Computed values

* InGaZnO4 (IGZO) (#10), pair made of a N-on-O substitution and a Li-on-Zn substitution, ordered-cation cell, O site, neighbours 2 Ga + 2 Zn, d_avg = 2.03 Å, M = 2 μB (q = +2), M = 1 μB (q = +1), metastable at q = +1: DFT-r2SCAN (remark: one charge is never the lowest (negative U); such values missed their lab check) effective phonon energy ħΩ in charge state +2, along the +2/+1 configuration coordinate 20 meV, E(q = +1, Req of q = +2) − E(q = +1, Req of q = +1) 1.33 eV, Huang-Rhys parameter for charge state +1, from the relaxed geometry of charge state +2 43, effective phonon energy ħΩ in charge state +1, along the +2/+1 configuration coordinate 27 meV
* monoclinic HfO2 (P21/c), La on Hf's site next to Zr on Hf's site, net spin 1 μB at charge 0 and 0 μB at charge -1: DFT-HSE06 (remark: such values missed their lab check) effective phonon energy ħΩ in charge state 0, along the 0/-1 configuration coordinate 26 meV, E(q = -1, Req of q = 0) − E(q = -1, Req of q = -1) 1.55 eV, Huang-Rhys parameter for charge state -1, from the relaxed geometry of charge state 0 48, effective phonon energy ħΩ in charge state -1, along the 0/-1 configuration coordinate 28 meV, emission FWHM at 0 K for electron capture in charge state 0 0.61 eV